GePb₂ in No. 119, Ge_Pb⁰ (next to 2 Ge and 2 Pb), 30-atom host supercell by optB88-vdW => DOS within ~0.4 eV of EF 0.303 states/eV per atom
ordered Hf₀.₆Zr₀.₄N in No. 166, v_Hf⁰ (site 1 of 2), 40-atom host supercell by r2SCAN meta-GGA => DOS within ~0.4 eV of EF 0.273 states/eV per atom
GaAlNAs in Pm, S substituting for As (next to 3 Al and 1 Ga), 12.5% S by DFT (PBE) => DOS within ~0.4 eV of EF 0.078 states/eV per atom
Nb5C2N3 in Cm, Ta substituting for Nb (site 3 of 5), 1 in 15 by AM05 => DOS within ~0.4 eV of EF 0.452 states/eV per atom